When a polar o-phase (Pca21) Hf0.5Zr0.5O2 (001) film with 6 layers of metal ions and vacuum on both sides (polar axis c, Hf and Zr in alternate planes, with 1 × (O replaced by NH) on each face per 26 Å² cell, faces named by its polarization as cut) is calculated with PBEsol on r2SCAN+rVV10 geometries (remark: not checked against measurements; the film left that phase as it relaxed, and what it became depends on the search; rough, as the bare film leaves this phase), the substitution energy relative to the clean slab, per O replaced by NH, with NH3 as reactant and H2O as by-product (negative if exothermic) is 1.084 eV.